{"compound": "orthorhombic ZrTi2Sb", "space_group": "Cmcm", "method": "r²SCAN", "elastic constant (C44) [GPa]": 53.2, "elastic constant (C55) [GPa]": 114, "elastic constant (C66) [GPa]": 53.8}
{"compound": "CsRbB2Br8", "space_group": "P-3", "method": "r²SCAN+rVV10", "field gradient Vzz (Cs) [×10²¹ V/m²]": 3.67, "field gradient's asymmetry (Cs)": 0.00, "quadrupole coupling size (Cs) [MHz]": 0.304, "highest NQR line (Cs) [MHz]": 0.065, "field gradient Vzz (Rb) [×10²¹ V/m²]": -1.13, "field gradient's asymmetry (Rb)": 0.00}